First-principles data

compound; space group; case; theory; remark; result
atomic H adsorbed on hydroxylated hexagonal La2O3(0001), with 10.0 OH per nm²; -; coverage of 0.83 nm⁻²; rev-vdW-DF2//r2SCAN+rVV10; "not checked against measurements; a self-trapped state could be lower; distant slab atoms move, so it may depend on the cell's size; one of several forms of this termination; the surface is metastable, as it has a lower form"; "adsorbate binding energy Eb (more negative = stronger binding) -1.24 eV; adsorption energy with respect to 1/2 H₂(g) 1.19 eV"
amorphous SiO2 with 4.1 OH per nm²; -; "reaction O-H* + RuO4 → O-RuO3(OH)* at a full inhibitor layer of butylphosphonic acid (bound by BuPO3H2 + OH* → PC4H10O3* + H2O; 3.4 per nm²), 1.45 nm² cell, gas at 10 Pa"; transition-state theory on r2SCAN+rVV10; "not checked against measurements; one patch of a glass that a learned potential made; the product can fall back, so it assumes a further step that takes 1 s; the slab has a lower form; with estimated vibrations"; "base-10 logarithm of the per-site net rate in s⁻¹ at 150 °C, assuming no competing reactions -29.2; base-10 logarithm of the per-site net rate in s⁻¹ at 250 °C, assuming no competing reactions -25.9; base-10 logarithm of the per-site net rate in s⁻¹ at 350 °C, assuming no competing reactions -23.7"
Pd₂B; Pnnm; axis convention c < a < b; r2SCAN + Boltzmann transport with electron-phonon scattering; this method missed its lab check; "a-axis phonon-limited resistivity at 295 K 10.3 micro-ohm cm; electrical resistivity due to phonon scattering at 295 K, current along b 7.64 micro-ohm cm; ρc(295 K), phonon-limited 22.8 micro-ohm cm; electron-phonon resistivity ρe-ph at 295 K (inverse of the orientationally averaged conductivity) 11.0 micro-ohm cm; electron mean free path λ at 295 K, from the ρλ product and the phonon-limited resistivity 10.8 nm"
one added water molecule (whole or as two hydroxyls) in amorphous In-Ga-Zn oxide (In:Ga:Zn = 3:1:1); -; at a site beside a void where it rests at charge 0 as two hydroxyls, with O bonded to In at 2.18 Å, In at 2.25 Å, In at 2.27 Å, and O bonded to In at 2.20 Å, In at 2.21 Å, Fermi level at the conduction band minimum, against water vapour; r2SCAN; "a learned potential made the glass; not checked against measurements, and a related check on crystals missed; without dispersion; one site in one model"; energy of formation for charge state 0 -1.56 eV
β-Ga2O3; C2/m; S on O's site next to interstitial O, charge 0, on the O site with 3 Ga at 1.84 to 1.94 Å, atom: Ga with 3 O at 1.81 to 1.82 Å and 1 S at 2.25 Å, 2.3 Å from the defect; r2SCAN ΔSCF; such values missed their lab check, which had only other elements; "Ga 2p core-level shift relative to the same site in the perfect crystal 0.40 eV; Ga 2p core-level binding energy shift relative to the average over Ga sites in the perfect crystal 0.44 eV; initial-state term of ΔEB(Ga 2p) (defective minus perfect crystal, same site) 0.70 eV; final-state term of the Ga 2p CLS (referenced to the equivalent site in the defect-free bulk) -0.30 eV"
amorphous In-Ga-Zn oxide (In:Ga:Zn = 1:3:6); -; O atom (bonded to 2 Ga and 2 Zn at 1.88 to 2.05 Å), defect-free, quenched sample 4; r2SCAN; "such values missed their lab check; a learned potential made the glass"; "C_Q (e²qQ/h) of ¹⁷O 2.53 MHz; electric-field-gradient (EFG) asymmetry η 0.69"
an extra Ir atom in amorphous Al2O3; -; charge +1, mean over cells' lowest sites; r2SCAN; "this method missed its lab check; a learned potential made the glass"; nearest-neighbour distance from Ir 2.05 angstrom
Ti5Si3; P63/mcm; 0.2 at.% excess Ti; r2SCAN + dilute-defect thermodynamics; "this method missed its lab check on diffusion in compounds; uses lower magnetic states in which it wasn't relaxed"; "effective activation energy for diffusion along c via the Ti antisite-vacancy pair at 300 °C (formation + migration) 3.16 eV; effective Ea of diffusion by the divacancy mechanism at 300 °C, c direction, sum of formation and migration energies 5.10 eV; apparent activation energy for diffusion parallel to c by the Si interstitial mechanism at 300 °C, formation and migration energies combined 5.13 eV; apparent activation energy for diffusion parallel to c by the Ti interstitial mechanism at 300 °C, formation and migration energies combined 2.71 eV"
monoclinic hafnium oxide; P2₁/c; interstitial B atom (Bᵢ), charge 0, spin 1/2, about C1 symmetry, nucleus: O with 3 Hf at 2.01 to 2.11 Å, 2.63 Å from the atom with the most spin; HSE06; this charge is never the stable one; "smallest-magnitude principal value of the ¹⁷O hyperfine tensor -10.2 MHz; intermediate-magnitude principal value of the ¹⁷O hyperfine tensor -10.4 MHz; principal component of A(¹⁷O) with the largest absolute value -19.8 MHz; core-polarisation term of the isotropic ¹⁷O HFCC 2.30 MHz"
surface reaction SiI₂CH₂CHCH₂_ads → CH₂CHCH₂_ads + SiI₂_ads at the Co/Si-terminated (100) surface of CoSi; -; -; optB88-vdW//rev-vdW-DF2; "not checked against measurements; a pose with a barely broken bond is lower"; reaction energy at infinite separation of the adsorbed species -0.22 eV
bilayer of a-Al₂O₃ on top of a-InGaZnO₄; -; "added F atom (bonded to 1 Al at 1.73 Å and 1 In at 2.30 Å with an angle of 117°; 2.3 Å into the amorphous Al2O3 from the interface) at an O vacancy with added F (charge +1; 2.3 Å into the amorphous Al2O3 from the interface) in a stack"; HSE06 ΔSCF; "atoms' shifts narrowly missed their lab check; one small model of the interface"; F 1s binding energy relative to the valence band maximum of amorphous InGaZnO₄, calibrated to one measured peak 683.22 eV
anatase TiO2 with 2 Si for Ti in 8 formula units; -; one quasi-random cell, stress-free; PBEsol; "the same calculation in r2SCAN+rVV10 missed its lab check; these methods wrongly put other TiO2 phases below rutile"; energy difference ΔE relative to the rutile structure -37.4 meV per formula unit
InP; F-43m; in shear on (110) along [001], other stresses relaxed; RPBE; not checked against measurements; engineering shear strain γ at the ideal shear strength 28.9 %
amorphous Si₃N₄ surface with 4.3 NH₂ nm⁻² and 4.3 NH nm⁻²; -; "reaction N-H* + MoO2Cl2 → N-MoO2Cl* + HCl at a full inhibitor layer of benzenethiol (bound by PhSH + NH2* → C6H5S* + NH3; 3.4 per nm²), less one molecule per cell,, lateral cell area: 1.16 nm²"; rev-vdW-DF2//r2SCAN+rVV10; "not checked against measurements; its edge-sharing tetrahedra may be unusually reactive; one patch of a glass that a learned potential made; other bonds change too; the slab has a lower form"; "energy of the adsorbed products relative to the separated reactants -0.51 eV; reaction energy between isolated reactants and isolated products 0.18 eV"
an O vacancy in amorphous InGaZnO4 of low density (4.75 g/cm³); -; 168-atom sample no. 2; r2SCAN + transition-state theory; "a learned potential made the glass; not checked against measurements"; "lg(D / cm² s⁻¹) at 100 °C, Fermi level at EC, with trapping at charge 0 -27.1; lg(D / cm² s⁻¹) at 200 °C, Fermi level at EC, with trapping at charge 0 -21.7; lg(D / cm² s⁻¹) at 300 °C, Fermi level at EC, with trapping at charge 0 -18.1; lg(D / cm² s⁻¹) at 400 °C, Fermi level at EC, with trapping at charge 0 -15.6"
interstitial F in a stack of orthorhombic Hf0.5Zr0.5O2 between TiN(111) electrodes with 5.6 more O per nm²; -; 1.6 Å inside the electrode from interface 1, 6.3×10¹³ per cm²; r2SCAN; "one site in one model; the defect moves or rebonds away from this site; the oxide holds a little charge at the Fermi level; only its sign was checked against measurements"; change in the barrier to electrons at the gate electrode (positive when the effective work function goes up) 0.10 eV
AlOF in the amorphous phase; -; reaction Al* + 3 F* + HCOOH(g) → Al vacancy + AlF2(HCOO)(g) + HF(g) at a top Al atom (originally bonded to 4 F and 2 O), after surface restructuring, in a cell of 1.39 nm²; HSE06-D3(BJ)//r2SCAN+rVV10; "r2SCAN+rVV10 missed its lab check on which materials etch; one site of one small amorphous model"; overall energy of reaction per atom etched 4.93 eV
aluminum (Al); Fm3̄m; free-standing 3.91 nm thick (111) film, d = 17 ML, current parallel to [101̄], T = 300 K; PBEsol on rescaled r2SCAN geometries; not checked against measurements; "ballistic Landauer conductance per unit width at μ − EF = -0.2 eV 61.0 G₀/nm; ballistic Landauer conductance per unit width at μ − EF = -0.1 eV 60.3 G₀/nm; ballistic Landauer conductance per unit width at μ − EF = +0.1 eV 61.0 G₀/nm; ballistic Landauer conductance per unit width at μ − EF = +0.2 eV 61.3 G₀/nm"
single Li interstitial in amorphous SiOₓ, x = 1.5; -; q = +1, cell-to-cell mean; HSE06 on r2SCAN geometries; "not checked against measurements; the glass is a bond-switching model"; barrier to diffuse 10 Å from its lowest-energy site 0.63 eV
clean Si(001)-(2×1) with one top-layer C neighbour that is not bonded to the reaction site, at the nearest like site; -; reaction SiH3CH3(g) → SiH2CH3* + H* (dissociative adsorption) at the two atoms of one dimer (bare Si and bare Si), 2.36 nm² slab cell; transition-state theory on rev-vdW-DF2//r2SCAN+rVV10; r2SCAN+rVV10 missed its lab check on barriers; "log10(k/s⁻¹) from the adsorbed state at 800 °C 10.8; log10(k/s⁻¹) from the adsorbed state at 1000 °C 11.0"
zincblende cadmium sulfide; -; In on the Cd site (In_Cd); r2SCAN; -; net atomic charge of In from Bader analysis, defect charge state +1 1.38 e
HZO (HfZrO₄); Pc; Pt on the Hf site (Pt_Hf), spin-polarized, total moment 1 μB at charge state -3 and 0 μB at charge state -4; DD-r2SCAN; "it has rearranged away from the named sites; one charge is never the lowest (negative U); one vibration describes it poorly; such values missed their lab check"; "Huang-Rhys parameter for charge state -3, from the relaxed geometry of charge state -4 99; accepting-mode phonon energy ħΩ for charge state -3, along the -3/-4 configuration coordinate 13 meV; Huang-Rhys parameter for charge state -4, from the relaxed geometry of charge state -3 73; accepting-mode phonon energy ħΩ for charge state -4, along the -3/-4 configuration coordinate 19 meV"
NiYSi₃; Cmmm; r²SCAN geometry, a < c < b setting; HSE06; -; Fermi velocity averaged over the Fermi surface 8.58 ×10⁵ m/s
an O vacancy near the interface of amorphous Al2O3 on ZnO(11-20); -; 3.8 Å into the ZnO from interface 1, total charge +1, reaction: H in the O vacancy → the vacancy + H on a nearby anion; HISS + transition-state theory with a kT/h prefactor; "one path at one site in one model; not checked against measurements"; "log10 of the zero-point-energy-corrected forward reaction frequency in Hz (s⁻¹) at 125 °C -16.2; log10 of the zero-point-energy-corrected forward reaction frequency in Hz (s⁻¹) at 400 °C -4.1"
zinc sulfide (ZnS); F4̄3m; slip by 1/2[1-10] on (110); PBEsol on r2SCAN geometries; not checked against measurements; unstable stacking fault energy γ_usf with in-plane relaxation also allowed 1005 mJ/m²
pristine TiN(100); -; "reaction MoCp2H2 → MoH2(C5H5)* + C5H5* (MoCp2H2 = bis(cyclopentadienyl)dihydridomolybdenum) at a full inhibitor layer of acetylacetone (enol) (bound by Hacac → C5H7O2* + ½ H2; 3.4 per nm²), lateral cell area: 1.78 nm²"; rev-vdW-DF2//r2SCAN+rVV10; "not checked against measurements; a structure isn't fully relaxed; from a constrained structure, not a true saddle"; "apparent barrier (transition state vs. separated reactants) 4.90 eV; activation energy from the adsorbed state 5.40 eV; transition-state energy difference between the inhibited and uninhibited surfaces (inhibited − uninhibited, each at its best site) 6.58 eV"
the reaction CH2CH* → C2H2* + H* on N-terminated ε-TaN(10-11); -; -; r2SCAN+rVV10//rev-vdW-DF2; "the same calculation in rev-vdW-DF2 missed its lab check; the barrier may be too low, as DFT didn't follow the whole path"; barrier height from the adsorbed reactant to the transition state 0.44 eV
a Si dangling bond (backed by three O) with added O near the interface of SiO2 on the polar faces of 4H-SiC; -; 4.6 Å into the amorphous SiO2 from interface 1, the Si face, (0001), of 4H-SiC against SiO2; HISS; "one site in one model; a lower structure may be missing; the passivant also bonds to other atoms; the same calculation in HSE06 missed its lab check"; trap energy ET − EV for the 0/-1 transition, with EV of 4H-SiC 0.97 eV
electron-induced fragmentation of gas-phase PdH into H⁺, a neutral palladium atom and 2 outgoing electrons; -; -; B2GP-PLYP-D3(BJ)//ωB97X-D3(BJ); not checked against measurements; thermochemical onset at 0 K 15.72 eV
gas-phase reaction Mo(OEt)5 → Mo(OEt)4 + OEt; -; -; r2SCAN-D4//PBE0-D3(BJ); not checked against measurements; bond dissociation enthalpy at 298 K 311.5 kJ mol⁻¹
gaseous GaMe3(AsH3)⁻; -; doublet, anion of: (arsine)trimethylgallium; ωB97X-D3(BJ); the ion is at best metastable; zero-point energy correction 3.405 eV
disilicon dinitride oxide (Si₂ON₂); Cmc2₁; Ce on the Si site (Ce_Si); DD-RSH-CAM; "less sure for a partly filled d or f shell; a charge may not be stable; the host's gap may be too wide; not checked against measurements"; "(1-/2-) charge transition level above the VBM 7.19 eV; (1-/2-) charge transition level below the CBM 0.92 eV; (2-/3-) charge transition level above the VBM 7.19 eV; (2-/3-) charge transition level below the CBM 0.92 eV"